First-principles data

1. elementary step CHCHCCHCHCHO* + O* → CHCHCCHCHCO* + OH* on Rh(100): rev-vdW-DF2 (remark: this method missed its lab check) activation barrier with respect to the separately adsorbed reactants 1.12 eV
2. step HI* + F* → HF* + I* on Ir(111) with a preadsorbed F coverage of 13.6 nm⁻², 1.03 nm² surface supercell: optB88-vdW//rev-vdW-DF2 (remark: the same calculation in rev-vdW-DF2 missed its lab check on clean surfaces' barriers; an adsorbed state may be short-lived; the path may rise further; only an estimate, as no saddle converged; the top lies below the separated reactants or products) activation barrier with respect to the separately adsorbed reactants -0.07 eV